First-principles data

| compound | case | method | remark | result |
|---|---|---|---|---|
| H-covered Si0.5Ge0.5(001)-2×1, strained to the lattice of Si (−2.0%) | reaction H* + H* → H2(g) (recombinative desorption) at the two atoms of one dimer (Si-H and Ge-H), 2.36 nm² cell | r2SCAN+rVV10 | one random arrangement of the alloy; other bonds change too; the surface rearranged as it relaxed | d(H–H) at the TS (bond formed) 1.03 angstrom; transition-state interatomic distance of the Si–H bond broken in the reaction 1.64 angstrom; transition-state interatomic distance of the Ge–H bond broken in the reaction 2.13 angstrom; lower bound on the TS imaginary frequency 950 1/cm |
| H-covered Si(001)-2×1, with one C atom in the nearest like top site that isn't bonded to the site | reaction H* + H* → H2(g) (recombinative desorption) at neighbouring atoms of two dimers in one row (Si-H and Si-H), 2.36 nm² cell | r2SCAN+rVV10 | - | d(H–H) at the TS (bond formed) 0.82 angstrom; R(Si-H) in the transition-state geometry, shorter of the two bonds broken 2.21 angstrom; R(Si-H) in the transition-state geometry, longer of the two bonds broken 2.22 angstrom; lower bound on the TS imaginary frequency 439 1/cm |
| otherwise hydrogen-terminated Si(001) 2x1 surface | reaction GeH3* + H* → GeH2* + H2(g) (elimination from an adsorbed fragment; the group's H leaves with the other site's H) at neighbouring atoms of two dimers in one row (Si-GeH3 and Si-H), 2.36 nm² cell | r2SCAN+rVV10 | - | d(H–H) at the TS (bond formed) 0.86 angstrom; transition-state interatomic distance of the Ge–H bond broken in the reaction 2.36 angstrom; transition-state interatomic distance of the Si–H bond broken in the reaction 1.82 angstrom; lower bound on the TS imaginary frequency 839 1/cm |
| dried amorphous SiO2, with strained, exposed Si and 1.4 free OH per nm² | reaction O-H* + Ge2H6 → O-GeH2(GeH3)* + H2, 1.45 nm² cell | r2SCAN+rVV10 | one patch of a glass that a learned potential made; the slab has a lower form | H-H separation at the saddle point (bond formed in the reaction) 0.88 angstrom; Ge–O separation at the saddle point for the bond that forms 2.21 angstrom; O–H separation at the saddle point for the bond that breaks 1.41 angstrom; Ge–H separation at the saddle point for the bond that breaks 1.86 angstrom; lower limit of the transition-state imaginary frequency 955 1/cm |
| Ge(001)-(2×1)-H surface | reaction H* + H* → H2(g) (recombinative desorption) at neighbouring atoms of two dimers in one row (Ge-H and Ge-H), 2.56 nm² cell | r2SCAN+rVV10 | - | d(H–H) at the TS (bond formed) 0.91 angstrom; R(Ge-H) in the transition-state geometry, shorter of the two bonds broken 1.98 angstrom; R(Ge-H) in the transition-state geometry, longer of the two bonds broken 1.98 angstrom; lower bound on the TS imaginary frequency 83 1/cm |
| otherwise bare Si(001)-(2×1) with one Sn atom immediately beneath the site | reaction H* + H* → H2(g) (recombinative desorption) at neighbouring atoms of two dimers in one row (Si-H and Si-H), 2.36 nm² cell | r2SCAN+rVV10 | - | d(H–H) at the TS (bond formed) 0.86 angstrom; R(Si-H) in the transition-state geometry, shorter of the two bonds broken 1.93 angstrom; R(Si-H) in the transition-state geometry, longer of the two bonds broken 2.06 angstrom; lower bound on the TS imaginary frequency 284 1/cm |